Computed values

crystal  space group  case  functional  remark  cleavage energy [J m⁻²]
hafnium tin sulfide Hf2SnS6  C2/m, monoclinic  isolated sheet, 1 ML  SevenNet-0+D3(BJ) (machine-learned potential)  -  0.37
1T-PtSe2  -  isolated sheet, 3-layer-thick film  DFT-LDA  -  0.43
Nb2SeS3Br4  Cm, monoclinic  isolated sheet, 1 ML  r2SCAN+D3(BJ)  -  0.26
WMoSe4  Pm  sheet, 2 layers  PBE+D3(BJ)  -  0.58
Hf2TiSe6  C2/m  sheet, 1 layer  PBE+D3(BJ)  -  0.46
GaTaTe4  P2/m  sheet, 1 layer  PBE+D3(BJ)  -  0.53
lead fluoride PbF4  I4/mmm, tetragonal  isolated sheet, 3-layer-thick film  r2SCAN+D3(BJ)  -  0.39
niobium tungsten sulfide NbWS4  Pm, monoclinic  isolated sheet, 1 ML  rev-vdW-DF2  -  0.53
titanium sulfide TiS2  P-3m1, trigonal  isolated sheet, 4-layer-thick film  PBE+D3(BJ)  -  0.56
3R-Nb2CS2  -  isolated sheet, 2-layer-thick film  PBE+D3(BJ)  -  0.62
HfSnSe2Te2  Pm  sheet, 2 layers  PBE+D3(BJ)  -  0.39
Sb2S3  Pnma, orthorhombic  isolated sheet, 1 ML  DFT-LDA  -  0.53
HfSnS4  C2/m  sheet, 1 layer  PBE+D3(BJ)  -  0.34
ordered Zr0.5Ti0.5Te2  P2/m, monoclinic  isolated sheet, 2-layer-thick film  PBE+D3(BJ)  -  0.64
CrBr2  C2/m  sheet, 1 layer  r2SCAN+rVV10  not the ground state  0.20
ScInNb2S4Se4  Cm, monoclinic  isolated sheet, 2-layer-thick film  PBE+D3(BJ)  -  0.46
Janus SnSSe  -  isolated sheet, 2-layer-thick film  PET-OMAD-S+D3(BJ) (machine-learned potential)  -  0.57
hexagonal GaTe  P63/mmc  sheet, 1 layer  PBE+D3  -  0.27
BiSbTe3  Cm  sheet, 1 layer  SevenNet-0+D3(BJ) (machine-learned potential)  -  0.42
BAs  P6_3/mmc, hexagonal  isolated sheet, 4-layer-thick film  rev-vdW-DF2  doubtful  0.31
SiS2  P2_1/c, monoclinic  isolated sheet, 2-layer-thick film  PBE+D3  -  0.30
CdCl2-type NiCl2  -  isolated sheet, 1 ML  PBE+D3(BJ)  -  0.23
MoSSe  P-3m1, trigonal  isolated sheet, 1 ML  PBE+D3(BJ)  -  0.54
PbZnTe2  P63mc  sheet, 3 layers  DFT-LDA  -  0.19